| compound | space group | theory | transverse wave speed c$_{T}$ in a polycrystalline solid [km s⁻¹] | θ$_{D}$ from elastic constants [K] |
|---|---|---|---|---|
| Zn$_{2}$Sb$_{2}$O$_{7}$ | No. 12 | GGA-PBEsol | 2.248 | 309.4 |